DFT results

Calculations on In4B6O15 in #146 with DFT-r2SCAN yield a dE_g/dP of 77.5 meV/GPa, a calculated band gap volume deformation potential of -4.84 eV and an inverse volume compressibility of 62.4 GPa.

Calculations on BaCaAuTe3 in #63 with r2SCAN+rVV10 yield a cell volume per atom of 32.1 Å^3/atom.